DFT results

Formula & Space group & Case & Theory & Remark & Cell spin magnetic moment [μB] & Largest atomic spin magnetic moment [μB] \\
\hline
rhombohedral Al$_6$As$_3$InP$_4$ & R3m & neutral arsenic monovacancy (site 3 of 3), supercell of 42 atoms & N12 & doubtful: the moment doesn't fit the electron count, so bands are partly filled on this k-mesh & 0.581 & 0.029 \\